Calculated properties

InAl2As2Bi (Pm, no. 6) by DFT-PBEsol -> atomic volume 27.1 Å³ per atom
HfTiInAl (P4mm, no. 99) by PET-OMat-S (machine-learned potential) -> atomic volume 19.0 Å³ per atom